Computed values

- AlN [F-43m], Si_N, 1/27 substitution: DFT (r2SCAN) (remark: doubtful: it includes the strain energy of another functional's geometry) substitutional energy 9.49 eV
- Pt2PdNiSi4 [Pm], Cu_Ni, 1/4 substitution: DFT (PBEsol) (remark: doubtful: it includes the strain energy of another functional's geometry) substitutional energy 1.21 eV
- alpha-Pb3V2O8 [C2], Bi_Pb (8-fold site), 1/6 substitution: DFT (PBEsol) substitutional energy 1.48 eV
- Ti4GeC3 [P-43m], Sb_Ge, 1/4 substitution: DFT-LDA substitutional energy -0.04 eV
- HfWO4 [Cmmm], Si_W, 1/4 substitution: DFT (r2SCAN) (remark: doubtful: it includes the strain energy of another functional's geometry) substitutional energy -3.37 eV
- rock-salt SnTe [Fm-3m], Cu_Sn, 1/16 substitution: PET-OMat-S (machine-learned potential) substitutional energy 0.66 eV
- CrAlB3 [Cm], Ge_B (site 2 of 3), 1/18 substitution: DFT (PBEsol) substitutional energy 1.59 eV
- bcc In, Ag_In, 1/32 substitution: DFT (PBEsol) (remark: doubtful) substitutional energy -0.01 eV
- CdZnSeS [I212121], Br_S, 1/8 substitution: DFT (PBE) substitutional energy 0.91 eV
- InGaO3 [P63/mmc], N_O (3-fold site), 1/18 substitution: MACE-MPA-0 (machine-learned potential) substitutional energy 4.06 eV
- InP [I-4m2], Sn_In, doped at 1 in 16, biaxially strained by +2% in the (001) plane: LAK (remark: doubtful: it includes the strain energy of another functional's geometry) substitutional energy 1.66 eV
- AlB3P2Sb2 [Cmm2], Si_P, 1/8 substitution: MACE-MPA-0 (machine-learned potential) substitutional energy 0.82 eV
- SnGeSSe3 [P3m1], Ta substituting for Sn, under -1.6% of biaxial strain in the (0001) plane, 1 in 4: PBE+D3(BJ) substitutional energy -1.27 eV
- CuGaTi2O6 [R3], Sn_Ga, 1/4 substitution: SevenNet-0 (machine-learned potential) substitutional energy 1.34 eV
- Pt6TiSi2 [P3], Zn_Si (site 1 of 2), 1/6 substitution: PET-OMat-S (machine-learned potential) substitutional energy 0.34 eV
- TiTaRu2 [P4/mmm], Nb_Ti, 1/8 substitution: revTPSS (remark: doubtful: it includes the strain energy of another functional's geometry) substitutional energy 1.47 eV
- TiAl3 [C2/m], Mn substituting for Ti, 1 in 6: PW91 (remark: doubtful: it includes the strain energy of another functional's geometry) substitutional energy 0.41 eV
- TiTaC2 [R-3m], P_C, 1/14 substitution: DFT (PBE) (remark: doubtful: it includes the strain energy of another functional's geometry) substitutional energy 1.46 eV
- Mo2S2SeTe [P3m1], Bi substituting for Te, 1 in 4: DFT-LDA (remark: doubtful: it includes the strain energy of another functional's geometry) substitutional energy 1.19 eV
- fluorite-type PtAl2 [Fm-3m], Sn substituting for Al, 1 in 16: DFT (r2SCAN) (remark: doubtful: it includes the strain energy of another functional's geometry) substitutional energy 0.87 eV
- HCdOCl [P63mc], Ag substituting for Cd, 1 in 8: SevenNet-0 (machine-learned potential) substitutional energy 2.48 eV
- TaMoS4 [P-6m2], vanadium substituting for Mo, doped at 1 in 4, biaxially strained by -1.2% in the (0001) plane: PET-OMat-S (machine-learned potential) (remark: doubtful: it includes the strain energy of another functional's geometry) substitutional energy -0.04 eV
- GeSi2N4 [I-42d], Al_Ge, 1/4 substitution: DFT (PBEsol) (remark: doubtful: it includes the strain energy of another functional's geometry) substitutional energy -1.19 eV
- MgZn2S3 [P3m1], Sn_Zn (site 1 of 2), +1% biaxial strain in the (0001) plane (cubic {111}), 1 in 8 substituted: PET-OMAD-S (machine-learned potential) substitutional energy 1.96 eV